Within DFT-PBEsol, the point defect Al(Si) (site 1 of 4) in monoclinic GeSi2N4 (Pm, monoclinic) (1 in 8) (remark: doubtful: the moment doesn't fit the electron count, so bands are partly filled on this k-mesh) is found to have a net spin magnetic moment per cell of 0.702 Bohr magnetons and a maximum site-projected spin moment of 0.134 Bohr magnetons.
The point defect N(O) (4-fold site) in tetragonal Ba2ZrPbO6 (I4/m, tetragonal) (16.7% N) was studied in DFT-r2SCAN, where its net spin magnetic moment per cell equals 1 Bohr magnetons.